compound  space group  method  result
TlAuBr6  P-1  r²SCAN+rVV10 shifted to the HSE06 gap  long-wavelength refractive index 2.41; electronic dielectric constant 5.80; index of refraction n for 589 nm light 2.94; Δn(λ → ∞) 0.805; 589 nm birefringence 1.476; threshold energy for direct absorption of 1 per micrometer 2.23 eV
Ge1 Hg2 Te4  I-4  r²SCAN+rVV10  energy spacing of the two uppermost valence bands 0.00 eV